DFT results

P–Ca pair (neutral atoms, isolated), lowest electronic state found, head-on collision, by centre-of-mass energy by scalar-relativistic r2SCAN (remark: not checked against measurements) => distance of closest approach r_0 at E = 1000 eV 0.4408 angstrom, distance of closest approach r_0 at E = 3000 eV 0.2824 angstrom
O–P pair (neutral atoms, isolated), lowest electronic state found, head-on collision, by centre-of-mass energy by scalar-relativistic CCSD(T) (remark: not checked against measurements) => distance of closest approach r_0 at E = 1000 eV 0.3244 angstrom, distance of closest approach r_0 at E = 3000 eV 0.194 angstrom
Tc–Ba pair (neutral atoms, isolated), lowest electronic state found, head-on collision, by centre-of-mass energy by scalar-relativistic LDA (remark: not checked against measurements) => distance of closest approach r_0 at E = 1000 eV 0.713 angstrom, distance of closest approach r_0 at E = 3000 eV 0.515 angstrom
N–Ir pair (neutral atoms, isolated), lowest electronic state found, head-on collision, by centre-of-mass energy by scalar-relativistic MP2 (remark: not checked against measurements; lacks spin-orbit coupling, which matters here; far from CCSD(T), as second order isn't enough) => distance of closest approach r_0 at E = 1 eV 1.254 angstrom, distance of closest approach r_0 at E = 3 eV 1.226 angstrom
Ti–Rb pair (neutral atoms, isolated), lowest electronic state found, head-on collision, by centre-of-mass energy by scalar-relativistic LDA (remark: not checked against measurements) => distance of closest approach r_0 at E = 1000 eV 0.559 angstrom, distance of closest approach r_0 at E = 3000 eV 0.3861 angstrom
F–Tc pair (neutral atoms, isolated), lowest electronic state found, head-on collision, by centre-of-mass energy by scalar-relativistic ωB97M-V (remark: not checked against measurements) => distance of closest approach r_0 at E = 1 eV 1.427 angstrom, distance of closest approach r_0 at E = 3 eV 1.377 angstrom, distance of closest approach r_0 at E = 10 eV 1.253 angstrom, distance of closest approach r_0 at E = 30 eV 1.072 angstrom, distance of closest approach r_0 at E = 100 eV 0.848 angstrom, distance of closest approach r_0 at E = 300 eV 0.657 angstrom
C–Au pair (neutral atoms, isolated), lowest electronic state found, head-on collision, by centre-of-mass energy by scalar-relativistic LDA (remark: not checked against measurements) => distance of closest approach r_0 at E = 1000 eV 0.4518 angstrom, distance of closest approach r_0 at E = 3000 eV 0.3005 angstrom
Mn–Zr pair (neutral atoms, isolated), lowest electronic state found, head-on collision, by centre-of-mass energy by scalar-relativistic PBE0 (remark: not checked against measurements) => distance of closest approach r_0 at E = 1000 eV 0.586 angstrom, distance of closest approach r_0 at E = 3000 eV 0.4057 angstrom